Crystal, Case, Functional, Remark, Decimal log of the ratio of uptake rates on oxidized Ru and on SiO₂ at 150 °C, Decimal log of the ratio of uptake rates on oxidized Ru and on SiO₂ at 250 °C, Decimal log of the ratio of uptake rates on oxidized Ru and on SiO₂ at 350 °C
"disordered RuO2 layer on Ru(0001), with 3.8 OH per nm² (a model of ruthenium's native oxide) versus amorphous SiO2 with 4.1 OH per nm²", "initial uptake of trichloro(cyclopentadienyl)hafnium with no inhibitor, precursor at 10 Pa", transition-state theory on rev-vdW-DF2//r2SCAN+rVV10 (no better than guessing on published processes), "this method missed its lab check on sticking probabilities; first steps on ideal surfaces, not a film's selectivity; one patch of a glass that a learned potential made; the slab has a lower form; this approach missed its lab check on selectivity; uptake on SiO2 may be too low; uptake on oxidised Ru may be too high", 2.2, 2.8, 2.7